DFT results

L10 VRh
functional: r²SCAN
perceptual lightness L*: 86
a* coordinate in CIELAB color space: -1
b* value: 2
C* value in CIELAB color space: 2

NaIn2NpCl6 [C2/m]
functional: r2SCAN+rVV10
magnetisation μ$_{0M}$: 0.16 T

ZnN4H8Te [P21]
functional: r2SCAN+rVV10
electron band mass: 0.73 m0

Ba$_3$SnSb$_2$O$_9$ [P-3m1]
functional: r²SCAN
dip position in the reflection spectrum: 500 nm
reflectance at the dip: 3 %

CuAu$_3$Al$_2$ [Imma]
functional: r²SCAN
ε′(633 nm): -14
imaginary part of the relative permittivity at 633 nm: 21

ErCoSi [Pnma]
functional: r²SCAN
resistivity–mean free path product along the worst axis: 34.0 ×10⁻¹⁶ Ω m²

Sc$_2$IrGa [P4/mmm]
functional: r²SCAN
magnitude of e²qQ/h at the Ga site: 4.27 MHz
highest Ga NQR frequency: 2.14 MHz

Pd$_3$CuGa$_4$ [R3]
functional: r²SCAN
elastic shear modulus: 56.4 GPa
Young's modulus: 149 GPa
Poisson coefficient: 0.32
ρ: 9.49 g/cc
B: 142 GPa
Ranganathan–Ostoja-Starzewski anisotropy index: 0.19

C$_8$H$_{24}$Cl$_4$N$_2$Pd [P4$_2$/mnm]
functional: r2SCAN+rVV10
per-atom electron population of the occupied N(2p) states: 2.3
nitrogen 2p band centre (filled states only, valence band top at zero): -6.61 eV
per-atom electron population of the occupied H(1s) states: 0.6
hydrogen 1s band centre (filled states only, valence band top at zero): -5.73 eV
per-atom electron population of the occupied Pd(4d) states: 8.8
palladium 4d band centre (filled states only, valence band top at zero): -1.45 eV

AgGa(SeO4)2 [C2/m]
functional: r²SCAN
electron band mass: 0.43 m0

RbAgRuBr$_6$ [C2]
functional: r2SCAN+rVV10
formation energy: -0.70 eV per atom

BaCaPd4 [F-43m]
functional: r²SCAN
incompressibility: 90 GPa